ZnGaInO4 (P2/m, No. 10), Pt at the Ga position (PtGa), Ga and Zn ordered in rows, charge +2, spin 1/2, about C1 symmetry, nucleus: Zn with 4 O at 1.94 to 2.10 Å, 3.51 Å from the atom with the most spin by DD-PBE0 on HSE06 geometries → zinc-67 nuclear quadrupole coupling constant (NQCC) 27.4 MHz, site spin magnetisation (Voronoi-cell integration) 0.009 electrons
ZnO, N–H complex (N_O–H_i), charge +1, spin 1/2, about Cs symmetry, nucleus: Zn with 3 O at 1.96 to 1.98 Å and 1 N at 1.98 Å, 1.98 Å from the atom with the most spin, mean of 2 alike by PBEsol on HSE06 geometries → zinc-67 nuclear quadrupole coupling constant (NQCC) 7.01 MHz, site spin magnetisation (Voronoi-cell integration) 0.020 electrons